Calculated properties

C solutes at the symmetric Σ11 (113)[1-10] tilt boundary in fcc Ir, interstitial solute, N/A = 2.72 nm⁻² | PBEsol+SOC + Landauer transport (remark: the same calculation in r2SCAN missed its lab check on pure metals' clean boundaries; may not be converged) | ΔRA relative to the clean boundary 0.060 fΩ m² | resistance-area product 0.392 fΩ m² | average probability of electron reflection 43.2 % | Landauer–Büttiker conductance per unit area 1.102 ×10¹⁵ S/m²
Ru at the Σ3 (111)[1-10] symmetric tilt grain boundary in bcc Mo, replacing Mo, 5.82 solute atoms per nm² | r²SCAN + Landauer transport (remark: this method missed its lab check on pure metals' clean boundaries; may not be converged) | ΔRA relative to the clean boundary 0.462 fΩ m² | resistance-area product 1.25 fΩ m² | average probability of electron reflection 60.2 % | Landauer–Büttiker conductance per unit area 0.4821 ×10¹⁵ S/m²
Ti substituting for Al at the (211) twin boundary in θ-CuAl2, segregant areal density 2.71 nm^-2 | r²SCAN + Landauer transport (remark: this method missed its lab check on pure metals' clean boundaries; may include another fault beside the boundary; the solute changed the boundary's structure; may not be converged) | ΔRA relative to the clean boundary 0.214 fΩ m² | resistance-area product 1.13 fΩ m² | average probability of electron reflection 51.8 % | Landauer–Büttiker conductance per unit area 0.4591 ×10¹⁵ S/m²
interstitial H at the Σ7 (321)[-111] symmetric tilt grain boundary in CsCl-type NiAl, segregant areal density 3.26 nm^-2 | PBEsol + Landauer transport (remark: the same calculation in r2SCAN missed its lab check on pure metals' clean boundaries; may not be converged) | ΔRA relative to the clean boundary -0.105 fΩ m² | resistance-area product 0.605 fΩ m² | average probability of electron reflection 38.8 % | Landauer–Büttiker conductance per unit area 0.6423 ×10¹⁵ S/m²